First-principles data

Formula  Space group  Functional  Bulk modulus [GPa]
Li₂GaAlO₄  I-4  DFT-PBEsol  97
Li₂HfP₂  P-3m1  PET-MAD-S 1.6 (machine-learned potential)  69
CsLiSe  P4/nmm  DFT (LDA)  25
Cd3Al2Te6  R3  MACE-MPA-0 (machine-learned potential)  24